## W2Mo2Se3Te5 (P3m1), uniaxial strain ε = +1% along [0001]
optB88-vdW results
harmonic mean of the directional hole effective masses: 0.745 m₀

## sulvanite-type copper niobium sulfide
LDA (VWN) results
harmonic mean of the directional hole effective masses: 0.740 m₀

## MoSeTe (P-6m2), (0001) plane strained biaxially by +1.5%
PBEsol results
remark: doubtful: the gap is so narrow that the bands may be inverted
harmonic mean of the directional hole effective masses: 0.844 m₀

## half-Heusler TaFeSb, (001) plane strained biaxially by -1%
PBEsol results
harmonic mean of the directional hole effective masses: 0.946 m₀
E(ε) − E(0): 4.436 meV/atom
mean biaxial stress (tension positive): -4.157 GPa

## MgCd3S4 (R3m)
PBEsol results
harmonic mean of the directional hole effective masses: 0.372 m₀

## Ba3ZrTi2O9 (Amm2), ε_biax = +2% in the (001) plane, all other strains zero
r2SCAN results
remark: doubtful
harmonic mean of the directional hole effective masses: 1.523 m₀

## zinc-blende germanium carbide, (001) plane strained biaxially by +1%
GLLB-SC results
harmonic mean of the directional hole effective masses: 0.334 m₀

## Sc4Ga3AlN8 (Pm)
LDA results
remark: doubtful
harmonic mean of the directional hole effective masses: 1.669 m₀